| Crystal | Symmetry | Case | Theory | Theoretical electronic band gap [eV] |
|---|---|---|---|---|
| Nb2S5 (010) | Pmmn, orthorhombic | film 15.1 angstroms in thickness | HSE06 | 0.00 |
| H2P2ZrO6 | P-3m1, trigonal | two-dimensional structure, 2L | HSE06 | 6.11 |
| W2MoSi4Ge2 | C2, monoclinic | - | r²SCAN | 0.00 |
| ordered In0.2Ga0.8P | Cm, monoclinic | - | HSE06@PBE | 2.19 |